First-principles data

DFT (PBEsol) gives Ag2HgSiSTe3 [Cm] a reciprocal of the direction-averaged inverse hole effective mass of 0.143 m_0.

DFT (r2SCAN) predicts that MgMnO2 [P21/m] (remark: doubtful) has a reciprocal of the direction-averaged inverse hole effective mass of 4.498 m_0.

DFT (PBEsol) predicts that La4PtO8 [Cmmm] (on the lattice of La4NiO8) has a reciprocal of the direction-averaged inverse hole effective mass of 3.993 m_0.

r2SCAN+D3(BJ) predicts that C10H8N2S [P-1] (at 3 GPa) (remark: doubtful: two programs disagree under rVV10) has a reciprocal of the direction-averaged inverse hole effective mass of 2.718 m_0.